At the revPBE level, a rhombohedral nickel subsulfide(10-11) slab (12.0 Å film) shows a vacuum work function of 4.41 eV.
According to r2SCAN, a (010) film of FeNiB (about 8 Å thick ({100} on the underlying tetragonal axes)) has a vacuum work function of 3.80 eV.